DFT results

* Co2Ni2Cu [P-3m1]: DFT-r2SCAN (remark: the magnetic order is undecided) magnetic moment 0.00 μB per atom
* (10-10)-oriented Sc2InO surface [P6_3/mmc]: DFT-r2SCAN surface energy 1.10 J/m²
* CaV2O(PO4)2 [Pnma]: r2SCAN+U (remark: the magnetic order is undecided) magnetic moment 0.29 μB per atom
* (001)-oriented ThOs2Ge2 surface [I4/mmm]: r2SCAN+rVV10 work function 2.88 eV